formula, space group, system, theory, remark, result
thoreaulite (SnTa2O6), -, "Fe dopant on a Ta site, substitution level 1/8", RS-DDH, doubtful, calculated widest gap near the Fermi level 0.550 eV
W2TiMoS8, Pmm2, -, DFT-PBEsol, -, density of states within about 0.4 eV of the Fermi level 0.282 states/eV per atom
HfCl2Br2, P2/c, "Te dopant on a Br site, substitution level 1/12", DFT-PBEsol, -, calculated widest gap near the Fermi level 1.433 eV; calculated gap between filled and empty levels 0.335 eV
InCuS2, -, "(010)-oriented film, slab thickness of about 8 Å, indexed in the ordered cell, S atoms nearest the surface replaced with Se", DFT-r2SCAN, -, electron affinity 4.25 eV
Na3As-type Na3P (10-10) surface, -, t_film = 4.3 Å, DFT (LDA), -, ionization potential 2.45 eV
Ga2ZnSr2 (010) surface, C2/m, t_film = 4.7 Å, DFT-HSE06, -, work function 2.61 eV
Al2AgNi (110) surface, P4/mmm, t_film = 6.1 Å, DFT-PBEsol, doubtful, density of states within about 0.2 eV of the Fermi level 0.261 states/eV per atom
Ni2Co7Hf3, C2/m, "neutral Hf vacancy (20-fold site), vs. pure elements, 36 atoms/cell", DFT-r2SCAN, -, formation energy 5.07 eV
Zn3AuIr2 (110) surface, P4/mmm, t_film = 8.7 Å, r2SCAN+SOC, doubtful: it includes the strain energy of another functional's geometry, surface energy 1.57 J/m2
ordered HgS0.25Se0.75, Pmm2, "neutral Hg vacancy (next to 1 S and 3 Se), vs. pure elements, 32 atoms/cell", PET-OMat-S+D3(BJ) (machine-learned potential), -, formation energy 1.74 eV
PdSeS, P3m1, "2D form, 3 monolayers", r2SCAN+D3(BJ), doubtful, work function 4.98 eV
L12 AuCu3, Pm-3m, "Ta substituting for Cu, 1 in 24", DFT-r2SCAN, -, lattice constant a 3.758 Å; mean distance from the doped site to its 12 nearest neighbours 2.689 Å; change in volume per atom 1.682 %
AsSe2, C2/m, "2D form, 1-layer", HSE06+D3, -, calculated smallest direct gap 2.168 eV
Al3FeMn2, P4/mmm, -, DFT (LDA), -, magnetic moment 0.71 μB/atom
Ta6Nb6PdPt3, R3, -, DFT-r2SCAN, -, density 14.03 g/cm³; mean distance to the nearest neighbour 2.650 Å; lattice constant a 7.307 Å; lattice constant c 17.93 Å; mean distance from Pt to its 12 nearest neighbours 2.889 Å; mean distance from Pd to its 12 nearest neighbours 2.897 Å
GaAg2Ca (11-20) surface, R-3m, t_film = 11.3 Å, MACE-MPA-0 (machine-learned potential), -, surface energy 0.72 J/m2
VInCGe, R3m, -, rev-vdW-DF2, -, density of states within about 0.2 eV of the Fermi level 0.343 states/eV per atom; mean Fermi velocity 3.349 10⁵ m/s
ScPtPdZn, I-4m2, -, DFT-r2SCAN, -, lattice constant a 4.133 Å; lattice constant c 7.347 Å; density 10.90 g/cm³; mean distance to the nearest neighbour 2.765 Å; shortest distance between two atoms 2.765 Å
stannite HgCu2GeS4, -, "vanadium dopant on a Hg site, substitution level 1/5", MACE-MPA-0 (machine-learned potential), -, substitution energy -0.87 eV
InCu, P63/mmc, -, r2SCAN+SOC, doubtful, density of states within about 0.4 eV of the Fermi level 0.378 states/eV per atom
AlGa4N4P, Imm2, "neutral P vacancy, vs. pure elements, 50 atoms/cell", DFT-r2SCAN, -, formation energy -0.29 eV
VZrSe4, P21, -, DFT-r2SCAN, -, magnetic moment 0.17 μB/atom
SnAg4Au4 (110) surface, I4/mmm, t_film = 18.9 Å, DFT-HSE06, doubtful, density of states within about 0.2 eV of the Fermi level 0.238 states/eV per atom
ZrCoZnIn, F-43m, "neutral In vacancy, 32-atom cell, from the pure elements", DFT-HSE06, doubtful: it includes the strain energy of another functional's geometry, formation energy 1.23 eV